La3Ga2 [I4/mmm], (001) in-plane biaxial strain of +1.5% by r2SCAN meta-GGA => a-axis length 3.917 Å, c-axis length 18.62 Å, crystallographic density Dx 6.466 g/cm^3, average nearest-neighbour interatomic distance 3.227 Å, d_min(La–first shell) 3.197 Å, maximum first-shell La–neighbour separation r_max 3.960 Å
ordered Al0.4Ga0.6N [Imm2] by PET-OMAD-S (machine-learned potential) (remark: without LO-TO splitting) => maximum zone-center phonon frequency (no LO-TO splitting) 734 1/cm
ordered Ca3In0.5Ga0.5O [Fm-3m], pressurized to 2 GPa by HSE06 hybrid DFT => density of states within about 0.2 eV of the Fermi energy 0.582 states/eV per atom
Fe4PdPt3 [C222] by r2SCAN meta-GGA => cell volume per atom 13.9 Å³/atom
Cd5OS4 [I-4m2] by DFT-LDA => electron effective mass 0.08 m_0
Ti2NbAl9 [Fmmm] by BEEF-vdW => transverse acoustic velocity vT in polycrystalline form 5.086 km/s, Debye temperature from elastic wave velocities 662.9 K
Mg2LaPt2 [I4/mmm] by HSE03 => density of states within about 0.2 eV of the Fermi energy 0.396 states/eV per atom
SnGe2 [P-3m1] by DFT (PBEsol) => cell volume per atom 26.7 Å³/atom